crystal	space group	theory	remark	alloy formation enthalpy from the P4/mmm parent compounds Ta$_{2}$WMo and Nb$_{2}$WMo [meV/atom]
TaNbWMo	I4/mmm, No. 139	DFT (LDA)	doubtful: it includes the strain energy of another functional's geometry	-0.088